Q: What does r2SCAN give for Cd4S2SeTe in P3m1, No. 156?
A: The crystal density is 5.240 g/cm³, the average nearest-neighbor distance ⟨d_NN⟩ is 2.606 Å, the a-axis lattice constant is 4.320 Å, the c-axis length is 14.12 Å and the ⟨d_NN⟩ (Cd site, 4-fold coordination) is 2.651 Å.